DFT results

triclinic CsTlSn₂Se₆ in P1 was studied in HSEsol, where its volume equals 32 Å³ per atom. OsSBr9 in P1 was studied in r2SCAN+rVV10, where its volume equals 32 Å³ per atom. Within r2SCAN+U, Rb2ZnCrF6 in P4/mbm is found to have a volume of 14 Å³ per atom. tetragonal LaCo₂Ge₂ in I4/mmm was studied in r2SCAN, where its volume equals 17 Å³ per atom.